Computed values

bimolecular surface reaction of Al(CH3)3 and RuCl4 adsorbates to Al(CH3)3Cl and RuCl3 adsorbates on the (0001) face of ruthenium / harmonic transition-state theory on r2SCAN+rVV10//rev-vdW-DF2 (remark: the same calculation in rev-vdW-DF2 missed its lab check on barriers; a bond is so stretched that an adsorbate may be little more than its pieces; only an estimate, as no saddle converged) / log10 of the backward rate constant in s⁻¹ (300 °C, per site at unit coverages) 9.1
monoclinic HfO2 [P21/c], Fe on Hf's site, charge -2, spin 2, about C1 symmetry, nucleus: O with 3 Hf at 2.09 to 2.15 Å, 2.45 Å from the atom with the most spin / hybrid DFT (HSE06) / net p spin on the atom (in its PAW sphere) 0.016 electrons
SiO$_2$ with an amorphous structure, reaction Si-O + CH3OH → Si-OCH3 + H-O of one molecule with one Si-O bond, pre-reaction complex at a representative 1.61 Å Si–O bond, attacked Si coordinated by 4 O, leaving O by 2 Si at 158° to that bond / r2SCAN+rVV10 (remark: a learned potential made the glass) / Bader charge of the attacked Si 3.27 e / Bader charge of the leaving O -1.64 e / Bader charge of the molecule's O -1.19 e / Bader charge of the transferred H 0.63 e
SiCl$_3$N(CH$_3$)$_2$ adsorbate on the Co/Si-terminated CoSi$_2$(110) facet / rev-vdW-DF2 (remark: this method missed its lab check on binding energies) / harmonic free energy of adsorption at 10 Pa (200 °C) 0.63 eV / harmonic free energy of adsorption at 10 Pa (300 °C) 0.90 eV / harmonic free energy of adsorption at 10 Pa (400 °C) 1.16 eV